Formula	System	Theory	Binding energy of occupied level 1 (counted from the highest, with levels of like energy grouped) [eV]
gaseous ZnCpMe	name: (cyclopentadienyl)(methyl)zinc	G0W0@ωB97X-D3(BJ)//ωB97X-D3(BJ)	8.7